Computed values

glassy Si0.67La0.19Al0.14O0.56N0.85 by r2SCAN+rVV10 (remark: a learned potential made the glass) => minimum thermal conductivity κ_min at 300 K from the Cahill model 1.2 W/(m K), high-temperature amorphous limit of thermal conductivity (Cahill–Pohl) 1.5 W/(m K), P-wave velocity V_P 6.97 km s⁻¹, transverse sound velocity 3.90 km s⁻¹
glassy Se50As30Ge20 by r2SCAN+rVV10 (remark: a learned potential made the glass) => optical relative permittivity ε_opt 8.20, static dielectric constant 11.7
glassy O60Al40, interstitial carbon (C(i)), site-averaged by DFT-r2SCAN (remark: the same calculation in HSE06 failed its lab check; a learned potential made the glass) => triple donor level (2+/3+) above E_v -0.36 eV, double donor level (1+/2+) above E_v 2.62 eV, donor level (0/1+) above E_v 2.15 eV, acceptor ionization energy (1-/0) 2.98 eV, double acceptor level (2-/1-) above E_v 3.44 eV, triple acceptor level (3-/2-) above E_v 3.48 eV
glassy (ZrO2)0.689(Al2O3)0.13(HfO2)0.181 by DFT-r2SCAN (remark: a learned potential made the glass) => static dielectric constant 19.104